Relaxed structures from a DFT study of these cases:
- N on O's site with added H near the interface of amorphous HfO2 on amorphous In2O3
- N on O's site near the interface of amorphous HfO2 on amorphous In2O3

They can include metastable forms and reference structures, such as a clean host or a free molecule. Learned potentials proposed many of the starting structures, and made any amorphous part.

A periodic cell (HHf40In52NO157, charge +5, net moment 1 μB), relaxed in r2SCAN:
251
Lattice="11 0 0 0 11 0 0 0 26.2338" pbc="T T T"
Hf 5.223 5.449 0.11
O 0.033 4.453 0.161
O 9.457 7.177 0.306
Hf 7.693 8.212 0.283
O 5.755 9.501 0.253
O 1.03 0.807 0.532
In 9.718 0.219 0.569
O 3.659 6.549 0.567
O 7.627 0.922 0.695
In 1.601 5.701 0.839
O 2.727 3.695 0.933
O 2.696 9.663 1.128
In 0.696 2.828 1.335
In 5.691 0.4 1.387
In 4.292 8.357 1.414
O 3.744 1.28 1.575
O 8.684 9.521 1.614
O 9.863 1.901 1.875
In 7.934 2.812 1.961
O 5.49 4.849 1.965
O 6.624 7.63 1.972
In 10.64 8.459 1.986
O 1.263 7.199 2.336
In 2.139 0.158 2.496
O 6.028 2.206 2.554
In 4.14 3.211 2.584
O 0.794 4.559 2.649
O 8.22 4.626 3.098
O 0.292 10.163 3.207
O 1.271 1.901 3.295
In 6.572 6.042 3.347
In 7.496 9.132 3.343
O 5.767 10.348 3.313
O 4.176 7.747 3.429
O 9.522 7.452 3.493
In 10.17 5.451 3.601
In 10.234 1.296 3.94
O 8.19 1.757 4.034
In 2.43 6.616 3.952
O 3.357 4.645 4.079
In 6.192 1.133 4.496
O 4.221 2.159 4.539
In 1.464 3.624 4.509
O 2.766 10.624 4.587
O 10.277 3.407 4.801
O 6.841 7.657 4.814
O 8.707 9.885 4.833
In 4.404 9.203 4.945
O 0.864 5.672 5.11
In 8.169 3.699 5.168
O 6.329 5.09 5.216
In 0.932 9.689 5.195
In 8.996 7.798 5.547
O 2.41 8.095 5.525
In 4.706 3.879 5.688
O 9.055 5.69 5.663
O 10.807 0.521 5.821
O 6.602 2.597 6.003
In 3.291 1.047 6.132
O 5.239 10.881 6.101
O 1.877 2.765 6.401
In 6.121 6.649 6.671
O 10.697 8.813 6.674
In 10.725 5.008 6.768
In 9.098 10.527 6.759
O 4.223 5.47 7.034
O 4.808 8.307 6.962
In 2.929 7.09 7.273
O 7.919 8.621 7.267
O 4.26 2.564 7.418
In 0.406 1.67 7.55
O 2.067 0.032 7.68
O 10.071 3.252 7.686
O 1.529 5.435 7.938
O 7.618 0.412 7.991
In 6.201 1.955 7.959
In 6.045 9.801 7.953
In 2.886 3.873 8.309
O 9.668 5.936 8.441
O 10.241 0.035 8.545
In 0.633 9.488 8.616
O 7.098 3.636 8.687
O 6.551 6.628 8.741
O 2.034 7.942 8.929
In 8.444 7.568 9.01
O 5.043 0.433 9.056
O 1.639 2.335 9.278
In 9.058 4.041 9.367
In 2.914 0.635 9.586
In 0.599 6.351 9.598
O 7.185 9.459 9.837
O 4.038 4.471 9.922
In 6.034 4.929 9.889
O 10.378 8.143 9.865
In 8.657 0.198 9.994
O 9.484 2.155 10.423
O 4.5 9.153 10.495
O 1.535 10.192 10.505
O 10.709 4.805 10.642
In 0.463 2.79 11.009
In 2.667 8.458 11.031
In 6.081 8.013 11.095
In 5.46 0.016 11.15
O 7.728 4.381 11.2
O 7.981 7.181 11.195
O 1.882 6.571 11.431
O 3.732 1.044 11.468
O 7.27 0.918 11.613
O 5.517 6.092 11.664
O 9.539 10.265 11.755
In 3.612 5.158 11.899
In 9.658 8.142 11.855
O 2 3.901 11.965
In 8.363 2.688 12.236
O 1.042 1.423 12.521
In 0.805 10.382 12.582
In 0.331 5.261 12.726
O 6.295 9.548 12.746
In 7.685 5.705 12.82
O 10.304 3.424 12.865
In 3.013 2.222 13.057
O 2.536 9.077 13.075
O 4.612 3.546 13.162
O 9.589 6.485 13.318
O 10.98 8.626 13.303
In 8.1 10.65 13.292
O 9.062 1.438 13.838
O 4.955 8.151 13.837
O 7.276 3.606 14.039
N 5.523 9.295 13.983
O 3.651 5.805 14.102
Hf 0.042 2.064 14.392
O 1.55 3.375 14.406
O 0.998 6.373 14.465
Hf 2.959 7.762 14.536
O 0.499 0.055 14.602
O 6.645 6.068 14.584
O 3.672 0.856 14.678
Hf 5.351 4.395 14.787
O 8.676 9.155 14.758
O 6.966 0.516 15.101
Hf 10.454 7.959 15.064
Hf 8.037 2.36 15.507
O 9.893 3.373 15.52
Hf 2.175 4.975 15.459
O 1.335 8.597 15.69
In 2.179 10.792 15.76
O 3.566 3.646 16.049
Hf 5.092 0.928 16.095
O 5.997 2.715 16.196
O 9.277 6.392 16.238
O 3.675 9.145 16.152
H 4.63 9.166 16.322
O 2.911 6.675 16.425
Hf 8.025 10.181 16.442
O 9.217 0.868 16.464
O 0.978 1.676 16.505
Hf 7.223 6.611 16.485
O 5.608 5.316 16.712
Hf 9.882 4.604 17.042
O 9.988 9.325 17.001
O 1.05 4.472 17.083
O 7.014 8.441 17.056
O 8.124 3.529 17.266
O 6.066 10.69 17.342
O 3.51 0.929 17.47
Hf 2.478 2.803 17.639
Hf 2.174 8.059 17.639
Hf 10.848 0.441 17.657
O 1.523 10.142 17.796
Hf 6.264 4.028 18.038
O 0.384 7.192 18.104
O 7.43 5.743 18.34
O 4.389 3.201 18.496
O 8.335 10.364 18.61
Hf 9.882 8.533 18.914
O 1.356 1.445 19.023
O 9.894 1.563 19.01
O 10.364 4.393 18.973
Hf 6.457 9.488 19.019
O 2.766 6.396 19.206
O 5.482 7.755 19.348
O 2.961 8.906 19.389
Hf 2.852 10.962 19.427
O 2.02 3.798 19.492
Hf 0.915 5.672 19.496
O 8.13 7.95 19.517
O 4.897 10.617 19.805
Hf 0.126 2.805 20.141
O 5.965 4.457 20.09
O 10.496 9.966 20.084
Hf 6.933 6.471 20.289
Hf 8.735 0.55 20.364
O 7.069 1.768 20.479
Hf 4.032 3.472 20.452
Hf 3.806 7.411 20.547
O 10.942 7.35 20.566
O 3.553 1.534 20.762
O 7.102 10.166 20.962
O 8.387 5.149 21.135
O 9.446 2.416 21.296
O 0.265 4.842 21.272
O 1.834 10.595 21.259
Hf 5.55 0.648 21.49
O 5.355 6.72 21.635
Hf 7.382 3.462 21.725
O 3.188 4.739 21.768
Hf 0.739 8.992 21.798
O 0.992 2.356 21.95
O 7.788 7.483 22.015
O 2.466 7.782 22.028
O 5.293 2.763 22.077
Hf 9.751 6.387 22.094
O 9.241 0.028 22.258
O 9.926 8.463 22.712
O 4.174 10.804 22.675
Hf 2.391 0.965 22.799
Hf 7.96 9.506 22.868
Hf 1.257 4.298 23.039
O 6.414 4.768 23.067
Hf 10.114 1.676 23.234
O 6.692 0.239 23.41
O 8.074 2.702 23.411
O 0.388 6.326 23.367
Hf 4.381 4.36 23.46
Hf 6.541 6.734 23.539
O 6.118 8.749 23.637
O 2.883 2.8 23.684
O 0.713 0.508 23.788
O 10.6 3.575 23.875
O 1.104 8.941 23.858
O 8.867 6.225 23.989
Hf 2.548 7.24 24.141
O 4.611 6.314 24.179
O 2.513 5.178 24.335
Hf 4.978 10.247 24.503
O 3.074 0.411 24.801
Hf 10.399 7.864 24.794
O 8.502 9.009 24.806
O 9.229 1.035 24.94
O 3.476 8.876 24.914
Hf 7.316 1.766 25.044
O 4.932 3.752 25.337
In 9.345 4.649 25.296
O 5.411 1.071 25.51
Hf 1.731 10.098 25.582
O 6.731 6.589 25.655
O 1.209 7.267 25.682
In 3.482 2.201 25.824
O 7.81 3.523 26.119
O 10.841 9.473 26.226

A periodic cell (HHf40In52NO157, charge +6), relaxed in r2SCAN:
251
Lattice="11 0 0 0 11 0 0 0 26.2338" pbc="T T T"
Hf 5.237 5.439 0.114
O 10.927 4.46 0.211
O 9.467 7.157 0.289
Hf 7.719 8.172 0.256
O 5.744 9.491 0.283
O 1.009 0.815 0.543
In 9.737 0.194 0.609
O 3.644 6.509 0.567
O 7.625 0.907 0.746
In 1.57 5.658 0.797
O 2.664 3.667 0.955
O 2.624 9.658 1.143
In 0.643 2.83 1.328
In 4.219 8.359 1.331
In 5.675 0.397 1.393
O 3.733 1.277 1.594
O 8.692 9.513 1.598
O 9.837 1.899 1.907
In 10.644 8.444 1.927
In 7.926 2.842 1.951
O 5.485 4.86 1.985
O 6.681 7.633 1.975
O 1.226 7.155 2.307
In 2.095 0.182 2.47
O 6.019 2.228 2.548
In 4.122 3.229 2.559
O 0.757 4.545 2.666
O 8.219 4.664 3.112
O 0.259 10.17 3.187
O 1.236 1.909 3.327
In 6.551 6.086 3.341
In 7.502 9.166 3.309
O 5.766 10.378 3.339
O 4.173 7.779 3.379
O 9.539 7.5 3.505
In 10.177 5.51 3.584
In 2.427 6.643 3.897
In 10.219 1.34 3.962
O 8.185 1.81 4.066
O 3.341 4.689 4.062
In 6.178 1.197 4.466
O 4.192 2.214 4.53
In 1.457 3.654 4.497
O 2.74 10.672 4.603
O 6.829 7.729 4.832
O 10.268 3.464 4.902
In 4.39 9.264 4.871
O 8.672 9.925 4.851
In 8.147 3.775 5.138
O 0.873 5.709 5.122
In 0.898 9.705 5.142
O 6.301 5.177 5.225
In 8.97 7.848 5.531
O 2.388 8.138 5.463
In 4.672 3.96 5.65
O 9.03 5.753 5.705
O 10.809 0.555 5.84
O 6.566 2.693 5.957
In 3.257 1.114 6.118
O 5.215 10.97 6.068
O 1.847 2.813 6.415
In 10.707 4.973 6.736
In 6.075 6.734 6.659
O 10.677 8.862 6.67
In 9.097 10.598 6.749
O 4.78 8.392 6.937
O 4.212 5.544 7.049
In 2.866 7.118 7.187
O 7.909 8.693 7.331
O 4.237 2.682 7.386
In 0.4 1.72 7.564
O 2.034 0.111 7.744
O 10.071 3.275 7.792
In 6.029 9.947 7.81
O 7.616 0.534 7.949
In 6.18 2.063 7.881
O 1.505 5.473 7.94
In 2.886 3.948 8.33
O 9.691 5.908 8.453
O 10.216 0.081 8.583
In 0.619 9.543 8.55
O 7.064 3.705 8.714
O 6.511 6.713 8.798
O 4.946 0.581 8.932
In 8.547 7.538 8.936
O 2.025 8.007 8.856
O 1.617 2.433 9.331
In 9.013 4.077 9.427
In 2.857 0.731 9.637
In 0.614 6.35 9.614
O 10.434 8.176 9.819
O 6.979 9.771 9.829
In 5.963 4.915 9.94
In 8.627 0.302 9.986
O 3.956 4.6 9.994
O 9.42 2.218 10.525
O 4.429 9.297 10.496
In 6.027 8.003 10.574
O 1.499 10.248 10.583
O 10.629 4.915 10.737
In 5.519 0.168 10.906
In 2.62 8.514 10.864
In 0.405 2.935 11.027
O 8.002 7.421 11.071
O 7.665 4.427 11.26
O 1.91 6.722 11.431
O 3.755 1.06 11.516
O 5.52 6.278 11.613
O 7.258 0.9 11.728
O 9.492 10.271 11.744
In 9.805 8.164 11.834
O 1.93 4.117 11.992
In 3.592 5.393 12.009
In 8.306 2.733 12.383
O 1.032 1.583 12.492
In 0.503 10.609 12.487
In 7.604 5.976 12.66
O 6.267 9.28 12.709
In 0.246 5.265 12.887
In 2.942 2.456 12.976
O 10.219 3.47 12.983
O 4.57 3.739 13.051
O 9.571 6.612 13.216
O 0.322 8.644 13.202
O 4.295 8.688 13.165
N 5.198 9.555 13.322
In 8.101 10.633 13.348
H 3.98 0.311 13.785
O 9.125 1.371 13.914
O 7.126 3.149 14.123
O 3.725 6.019 14.206
O 3.71 0.969 14.447
O 0.543 0.138 14.512
Hf 0.024 2.182 14.524
O 1.52 3.512 14.474
O 6.751 5.741 14.486
O 0.731 6.18 14.708
O 8.784 9.064 14.678
Hf 5.431 4.105 14.81
Hf 10.65 7.903 15.049
O 6.965 0.215 15.096
Hf 4.137 7.803 15.214
Hf 2.288 5.126 15.535
Hf 7.981 2.084 15.649
O 9.757 3.3 15.729
O 5.973 8.037 15.686
O 1.476 8.536 15.763
O 3.917 9.73 15.847
In 2.066 10.681 15.769
O 3.603 3.62 15.937
Hf 5.05 0.505 16.192
O 9.233 6.337 16.169
O 5.917 2.424 16.272
Hf 7.194 6.62 16.39
O 0.951 1.619 16.528
Hf 8.14 9.916 16.463
O 9.187 0.66 16.566
O 5.69 5.19 16.643
O 3.238 6.822 16.667
O 10.147 9.3 16.94
Hf 9.426 4.57 17.248
O 1.459 4.619 17.282
O 3.543 0.913 17.446
O 6.258 10.504 17.39
O 7.997 3.131 17.47
Hf 2.48 2.821 17.635
O 7.775 8.222 17.631
Hf 10.865 0.354 17.77
Hf 2.102 8.07 17.761
O 1.599 10.123 17.849
Hf 6.191 3.861 18.009
O 0.392 7.135 18.116
O 7.607 5.503 18.21
O 4.327 3.173 18.511
Hf 9.807 8.406 18.819
O 8.441 10.212 18.806
O 10.457 4.258 18.869
O 1.384 1.408 19.026
O 9.912 1.476 19.09
Hf 6.494 9.508 19.119
O 2.857 6.343 19.309
O 5.72 7.703 19.424
O 3.099 8.88 19.387
Hf 1.019 5.563 19.455
Hf 2.877 10.946 19.469
O 2.059 3.695 19.596
O 4.942 10.657 19.794
O 8.891 7.097 19.943
O 5.995 4.365 20.038
O 10.633 9.766 19.993
Hf 0.146 2.739 20.198
Hf 7.028 6.26 20.254
Hf 8.745 0.516 20.454
Hf 4.02 3.442 20.491
O 7.086 1.696 20.557
Hf 3.91 7.376 20.601
O 0.386 7.221 20.664
O 3.572 1.502 20.808
O 7.098 10.11 21.02
O 0.217 4.722 21.212
O 8.331 5.002 21.295
O 1.876 10.559 21.253
O 9.466 2.349 21.362
Hf 5.542 0.621 21.547
O 5.407 6.485 21.611
Hf 0.805 8.9 21.742
O 3.157 4.655 21.832
Hf 7.373 3.357 21.851
Hf 9.762 6.411 21.896
O 1.001 2.275 21.996
O 7.707 7.48 22.012
O 5.291 2.72 22.118
O 2.677 7.802 22.109
O 9.285 10.946 22.294
O 9.948 8.407 22.609
O 4.178 10.729 22.695
Hf 2.406 0.914 22.834
Hf 7.963 9.428 22.892
Hf 1.237 4.298 23.033
O 6.418 4.642 23.231
Hf 10.151 1.607 23.289
O 0.393 6.26 23.307
O 6.696 0.201 23.433
O 8.151 2.648 23.499
Hf 4.362 4.302 23.518
Hf 6.564 6.647 23.516
O 2.891 2.737 23.734
O 6.126 8.684 23.705
O 1.114 8.865 23.839
O 0.748 0.432 23.854
O 10.659 3.486 23.937
O 8.896 6.208 23.912
O 4.616 6.269 24.194
Hf 2.588 7.198 24.156
O 2.493 5.134 24.371
Hf 4.985 10.202 24.535
Hf 10.408 7.771 24.722
O 3.096 0.354 24.825
O 8.556 8.961 24.785
O 9.237 0.953 24.979
O 3.475 8.829 24.997
Hf 7.331 1.702 25.093
In 9.313 4.602 25.212
O 4.877 3.727 25.419
O 5.412 1.041 25.526
Hf 1.697 10.058 25.542
O 6.761 6.551 25.652
O 1.188 7.215 25.663
In 3.438 2.162 25.843
O 7.795 3.496 26.121
O 10.84 9.444 26.213

A periodic cell (HHf40In52NO157, charge +6), relaxed in r2SCAN:
251
Lattice="11 0 0 0 11 0 0 0 26.2338" pbc="T T T"
O 10.858 9.491 0.002
Hf 5.236 5.464 0.091
O 0.024 4.451 0.168
O 9.458 7.205 0.323
Hf 7.69 8.244 0.277
O 5.783 9.526 0.255
In 9.71 0.23 0.547
O 1.047 0.825 0.537
O 3.651 6.58 0.496
O 7.632 0.945 0.682
O 2.725 3.708 0.936
In 1.592 5.689 0.875
O 2.705 9.675 1.17
In 0.696 2.828 1.334
In 5.698 0.423 1.376
In 4.313 8.368 1.394
O 3.751 1.299 1.569
O 8.692 9.546 1.616
O 9.87 1.899 1.868
In 7.95 2.828 1.947
O 5.471 4.891 1.961
O 6.624 7.655 1.974
In 10.642 8.479 1.993
O 1.239 7.19 2.365
In 2.159 0.177 2.524
O 6.038 2.236 2.54
In 4.148 3.232 2.574
O 0.787 4.551 2.655
O 8.227 4.646 3.094
O 0.299 10.175 3.222
O 1.27 1.909 3.304
In 6.573 6.067 3.342
In 7.503 9.154 3.338
O 5.771 10.367 3.3
O 4.179 7.754 3.413
O 9.509 7.471 3.493
In 10.182 5.479 3.599
In 10.241 1.3 3.94
O 8.203 1.772 4.02
In 2.439 6.632 3.958
O 3.361 4.662 4.078
In 6.199 1.158 4.468
O 4.222 2.177 4.528
In 1.476 3.631 4.509
O 2.78 10.634 4.599
O 10.286 3.425 4.827
O 6.832 7.69 4.822
In 4.419 9.213 4.923
O 8.691 9.891 4.859
In 8.173 3.723 5.144
O 0.874 5.679 5.113
O 6.338 5.123 5.219
In 0.943 9.694 5.202
In 8.993 7.809 5.542
O 2.421 8.108 5.528
In 4.712 3.906 5.673
O 9.063 5.707 5.675
O 10.822 0.524 5.822
O 6.606 2.622 5.971
In 3.306 1.062 6.132
O 5.26 10.903 6.071
O 1.882 2.768 6.408
In 10.735 4.958 6.746
In 6.111 6.677 6.675
O 10.695 8.816 6.68
In 9.128 10.539 6.765
O 4.249 5.495 7.042
O 4.813 8.333 6.962
In 2.926 7.087 7.265
O 7.917 8.599 7.309
O 4.278 2.598 7.394
In 0.429 1.652 7.559
O 2.072 0.028 7.685
O 10.089 3.218 7.706
In 6.216 1.971 7.912
O 1.541 5.418 7.927
In 6.065 9.851 7.873
O 7.641 0.436 7.973
In 2.884 3.856 8.313
O 9.702 5.871 8.436
O 10.252 0.018 8.564
In 0.648 9.469 8.617
O 7.123 3.644 8.659
O 6.513 6.662 8.812
O 2.052 7.924 8.939
O 5.013 0.454 8.971
In 8.524 7.483 8.962
O 1.645 2.321 9.297
In 9.081 3.999 9.382
In 2.906 0.617 9.605
In 0.636 6.311 9.605
O 4.03 4.455 9.933
In 6.029 4.851 9.895
O 10.402 8.107 9.853
O 7.071 9.605 9.864
In 8.675 0.2 10.006
O 9.474 2.138 10.463
O 4.478 9.15 10.541
O 1.53 10.17 10.517
O 10.718 4.783 10.654
In 6.053 7.891 10.739
In 0.474 2.763 11.041
In 5.527 10.987 11
O 7.986 7.209 11.114
In 2.652 8.438 11.052
O 7.727 4.366 11.202
O 1.892 6.544 11.442
O 3.799 0.999 11.457
O 7.264 0.878 11.69
O 5.532 6.079 11.651
In 9.661 8.12 11.839
O 9.541 10.241 11.756
In 3.618 5.133 11.926
O 2.012 3.873 11.984
In 8.364 2.7 12.281
O 1.068 1.385 12.531
In 0.796 10.351 12.592
In 0.31 5.239 12.734
In 7.622 5.752 12.777
O 6.397 9.311 12.814
O 10.326 3.394 12.887
In 3.045 2.168 13.048
O 2.529 9.036 13.098
O 4.621 3.529 13.183
O 9.545 6.474 13.296
O 10.979 8.578 13.303
In 8.136 10.66 13.315
O 4.855 8.173 13.655
O 9.068 1.439 13.856
N 5.67 9.042 13.879
O 7.286 3.618 14.069
O 3.645 5.793 14.114
Hf 0.057 2.015 14.432
O 1.582 3.295 14.415
O 1.003 6.317 14.463
O 0.487 -0.001 14.599
O 6.604 6.111 14.565
Hf 2.794 7.689 14.564
O 3.676 0.784 14.684
Hf 5.384 4.377 14.803
O 8.649 9.151 14.756
O 6.927 0.527 15.108
Hf 10.383 7.95 15.073
Hf 8.054 2.353 15.544
O 9.912 3.348 15.537
Hf 2.204 4.887 15.458
O 1.251 8.525 15.734
In 2.142 10.768 15.804
Hf 5.025 0.993 16.133
O 3.588 3.563 16.055
O 3.602 9.086 16.115
O 6.036 2.734 16.235
O 9.285 6.378 16.221
H 4.545 9.232 16.314
O 9.214 0.829 16.444
O 2.877 6.616 16.441
Hf 7.935 10.193 16.443
O 0.971 1.6 16.534
Hf 7.229 6.602 16.487
O 5.615 5.314 16.718
Hf 9.908 4.598 17.046
O 9.902 9.288 17.03
O 1.062 4.391 17.064
O 7.018 8.416 17.062
O 5.864 10.553 17.221
O 8.142 3.56 17.28
O 3.47 0.917 17.508
Hf 2.436 2.762 17.669
Hf 2.204 8.019 17.677
Hf 10.776 0.373 17.752
O 1.528 10.091 17.815
Hf 6.271 4.041 18.065
O 0.406 7.141 18.12
O 7.442 5.77 18.351
O 4.389 3.197 18.506
O 8.087 10.576 18.529
O 9.829 1.684 18.946
Hf 9.935 8.481 18.9
O 10.381 4.449 18.985
Hf 6.381 9.518 19.001
O 1.311 1.424 19.058
O 2.789 6.38 19.206
O 5.471 7.745 19.367
O 2.004 3.788 19.511
Hf 0.942 5.675 19.542
O 8.142 8.04 19.504
O 2.954 8.87 19.463
Hf 2.808 10.933 19.451
O 10.413 10.183 19.694
O 4.859 10.656 19.788
Hf 0.09 2.823 20.133
O 5.96 4.496 20.1
Hf 8.673 0.612 20.282
Hf 6.973 6.52 20.281
O 7.013 1.825 20.459
Hf 4.023 3.475 20.453
Hf 3.835 7.35 20.592
O 10.995 7.426 20.595
O 3.51 1.537 20.784
O 7.06 10.197 20.953
O 8.395 5.193 21.15
O 9.409 2.456 21.274
O 0.258 4.877 21.301
O 1.769 10.565 21.277
Hf 5.533 0.663 21.488
Hf 7.375 3.498 21.722
O 3.224 4.815 21.738
O 5.424 6.739 21.661
O 0.959 2.367 21.948
Hf 0.871 8.92 21.944
O 7.838 7.539 22.015
O 5.276 2.789 22.084
Hf 9.768 6.425 22.118
O 2.562 7.755 22.133
O 9.257 0.037 22.155
O 9.984 8.502 22.746
O 4.159 10.803 22.671
Hf 2.374 0.983 22.794
Hf 7.985 9.548 22.852
Hf 1.255 4.308 23.055
O 6.432 4.779 23.093
Hf 10.101 1.677 23.195
O 6.696 0.265 23.393
O 8.079 2.714 23.399
Hf 4.396 4.376 23.447
O 0.404 6.357 23.385
Hf 6.579 6.758 23.536
O 2.875 2.821 23.65
O 6.139 8.77 23.639
O 0.696 0.504 23.771
O 10.603 3.575 23.876
O 1.176 8.927 23.943
O 8.875 6.241 23.994
O 4.644 6.321 24.19
O 2.535 5.169 24.344
Hf 2.614 7.227 24.269
Hf 4.991 10.263 24.493
O 3.069 0.44 24.792
Hf 10.412 7.875 24.833
O 8.512 9.025 24.801
O 9.217 1.016 24.903
Hf 7.316 1.78 25.028
O 3.519 8.903 24.992
O 4.936 3.761 25.33
In 9.348 4.647 25.287
O 5.413 1.083 25.498
Hf 1.757 10.139 25.633
O 6.748 6.608 25.66
O 1.199 7.24 25.734
In 3.487 2.223 25.817
O 7.808 3.537 26.111

A periodic cell (HHf40In52NO157, charge +4), relaxed in r2SCAN:
251
Lattice="11 0 0 0 11 0 0 0 26.2338" pbc="T T T"
O 0.084 4.452 0.11
Hf 5.215 5.454 0.108
O 5.767 9.505 0.222
O 9.446 7.141 0.268
Hf 7.691 8.214 0.285
O 1.032 0.808 0.513
O 3.655 6.575 0.527
In 9.721 0.226 0.564
O 7.631 0.927 0.686
O 2.745 3.712 0.919
In 1.609 5.716 0.856
O 2.706 9.67 1.118
In 0.709 2.836 1.323
In 5.694 0.407 1.374
In 4.309 8.365 1.418
O 3.745 1.285 1.554
O 8.694 9.517 1.595
O 9.873 1.918 1.847
In 7.944 2.825 1.966
O 5.485 4.872 1.958
O 6.616 7.644 1.957
In 10.653 8.481 2.004
O 1.277 7.222 2.333
In 2.157 0.164 2.502
O 6.027 2.222 2.519
In 4.141 3.22 2.58
O 0.788 4.571 2.625
O 8.22 4.647 3.082
O 0.291 10.189 3.192
O 1.281 1.916 3.268
In 6.567 6.064 3.349
In 7.502 9.151 3.34
O 5.768 10.356 3.272
O 4.191 7.737 3.417
O 9.516 7.461 3.473
In 10.172 5.462 3.601
In 10.241 1.303 3.928
O 8.196 1.771 3.995
In 2.436 6.63 3.96
O 3.358 4.66 4.065
In 6.198 1.149 4.465
O 4.226 2.175 4.518
In 1.474 3.629 4.496
O 2.777 10.632 4.566
O 10.285 3.41 4.784
O 6.851 7.684 4.807
O 8.71 9.894 4.836
In 4.404 9.205 4.93
O 0.867 5.674 5.093
In 8.178 3.719 5.16
O 6.34 5.117 5.217
In 0.939 9.7 5.195
In 9.002 7.806 5.539
O 2.413 8.11 5.522
In 4.711 3.906 5.672
O 9.072 5.695 5.663
O 10.825 0.529 5.806
O 6.611 2.613 5.966
O 5.257 10.9 6.05
In 3.304 1.058 6.123
O 1.883 2.773 6.392
In 6.12 6.674 6.683
O 10.687 8.815 6.676
In 10.748 4.983 6.753
In 9.127 10.545 6.757
O 4.814 8.33 6.958
O 4.25 5.487 7.052
In 2.943 7.107 7.276
O 7.906 8.617 7.3
O 4.278 2.597 7.388
In 0.429 1.663 7.548
O 2.072 0.032 7.675
O 10.078 3.23 7.679
In 6.22 1.984 7.917
O 1.542 5.438 7.928
In 6.072 9.865 7.86
O 7.649 0.453 7.973
In 2.897 3.876 8.301
O 9.708 5.888 8.439
O 10.264 0.035 8.56
In 0.662 9.482 8.604
O 7.128 3.665 8.656
O 6.513 6.679 8.834
O 5.01 0.458 8.966
In 8.531 7.508 8.954
O 2.072 7.935 8.969
O 1.648 2.342 9.289
In 9.083 4.013 9.368
In 2.91 0.633 9.594
In 0.643 6.334 9.605
O 4.028 4.471 9.943
In 6.029 4.862 9.898
O 10.412 8.126 9.856
O 7.075 9.638 9.886
In 8.684 0.212 9.997
O 9.479 2.155 10.47
O 1.524 10.195 10.533
O 4.482 9.184 10.619
O 10.724 4.798 10.653
In 6.045 7.9 10.709
In 5.539 0.02 10.991
In 0.485 2.783 11.023
O 7.985 7.242 11.134
In 2.648 8.465 11.067
O 7.731 4.385 11.217
O 3.805 1.036 11.454
O 1.876 6.57 11.496
O 7.269 0.899 11.734
O 5.541 6.09 11.675
In 9.677 8.139 11.831
O 9.556 10.267 11.778
In 3.614 5.164 11.916
O 2.015 3.889 11.996
In 8.367 2.716 12.279
O 1.064 1.414 12.544
In 0.777 10.38 12.583
In 0.307 5.272 12.718
In 7.609 5.801 12.764
O 10.326 3.419 12.895
O 6.412 9.288 12.883
In 3.056 2.188 13.031
O 2.521 9.082 13.135
O 4.622 3.549 13.191
O 9.544 6.501 13.325
O 10.975 8.607 13.322
In 8.135 10.668 13.319
O 4.856 8.166 13.709
O 9.072 1.454 13.88
N 5.663 9.057 13.924
O 7.276 3.622 14.095
O 3.642 5.803 14.132
Hf 0.062 2.053 14.407
O 1.59 3.323 14.429
O 0.992 6.34 14.483
O 0.49 0.035 14.619
O 6.608 6.119 14.585
Hf 2.807 7.709 14.555
O 3.712 0.809 14.694
Hf 5.378 4.392 14.8
O 8.665 9.165 14.788
O 6.948 0.508 15.125
Hf 10.395 7.947 15.067
Hf 8.049 2.361 15.537
O 9.911 3.363 15.547
Hf 2.194 4.918 15.463
O 1.269 8.553 15.729
In 2.182 10.774 15.758
Hf 5.078 0.965 16.146
O 3.582 3.604 16.076
O 3.631 9.101 16.124
O 6.021 2.726 16.238
O 9.263 6.387 16.241
H 4.587 9.136 16.283
O 9.211 0.858 16.49
O 0.982 1.647 16.525
O 2.879 6.644 16.451
Hf 7.215 6.608 16.497
Hf 8.002 10.192 16.473
O 5.607 5.311 16.726
O 9.967 9.32 17.032
O 1.057 4.438 17.089
Hf 9.898 4.607 17.051
O 6.988 8.437 17.053
O 8.142 3.54 17.292
O 6.032 10.68 17.353
O 3.498 0.916 17.499
Hf 10.845 0.413 17.679
Hf 2.466 2.783 17.665
Hf 2.155 8.029 17.663
O 1.531 10.122 17.797
Hf 6.27 4.028 18.058
O 0.361 7.16 18.119
O 7.425 5.749 18.353
O 4.391 3.191 18.51
O 8.293 10.378 18.617
Hf 9.873 8.514 18.926
O 1.343 1.425 19.04
O 9.886 1.559 19.011
O 10.366 4.388 18.984
Hf 6.429 9.481 19.032
O 2.751 6.382 19.202
O 5.458 7.743 19.35
O 2.935 8.883 19.421
Hf 2.838 10.941 19.445
O 2.01 3.783 19.507
Hf 0.907 5.662 19.523
O 8.105 7.962 19.516
O 4.877 10.606 19.817
O 10.496 9.974 20.046
Hf 0.114 2.795 20.149
O 5.955 4.463 20.1
Hf 6.927 6.475 20.3
Hf 8.712 0.557 20.357
O 7.049 1.774 20.465
Hf 4.026 3.465 20.462
O 10.934 7.347 20.575
Hf 3.794 7.377 20.564
O 3.536 1.528 20.769
O 7.086 10.167 20.963
O 8.383 5.15 21.129
O 9.427 2.422 21.289
O 0.256 4.839 21.29
O 1.816 10.592 21.27
Hf 5.54 0.645 21.502
O 5.359 6.732 21.643
Hf 7.372 3.464 21.722
O 3.2 4.774 21.746
Hf 0.743 8.982 21.81
O 0.975 2.358 21.956
O 7.789 7.49 22.01
O 2.458 7.767 22.038
O 5.282 2.76 22.078
Hf 9.738 6.384 22.107
O 9.238 0.028 22.241
O 9.926 8.467 22.712
O 4.16 10.8 22.67
Hf 2.381 0.967 22.806
Hf 7.955 9.511 22.869
Hf 1.234 4.296 23.061
O 6.407 4.773 23.052
Hf 10.096 1.681 23.233
O 6.681 0.237 23.392
O 8.053 2.685 23.395
O 0.366 6.324 23.384
Hf 4.374 4.373 23.454
Hf 6.548 6.735 23.545
O 6.117 8.749 23.625
O 2.87 2.813 23.668
O 0.699 0.517 23.788
O 10.565 3.585 23.868
O 1.11 8.948 23.855
O 8.833 6.219 23.974
O 4.613 6.32 24.17
Hf 2.556 7.246 24.163
O 2.516 5.184 24.322
Hf 4.982 10.248 24.501
O 3.071 0.421 24.792
Hf 10.4 7.878 24.796
O 8.498 9.01 24.799
O 9.216 1.029 24.929
O 3.48 8.889 24.906
Hf 7.313 1.789 25.055
O 4.941 3.756 25.32
In 9.352 4.703 25.338
O 5.413 1.078 25.493
Hf 1.732 10.11 25.594
O 6.727 6.587 25.653
O 1.209 7.276 25.683
In 3.488 2.208 25.821
O 7.82 3.537 26.112
O 10.838 9.47 26.215
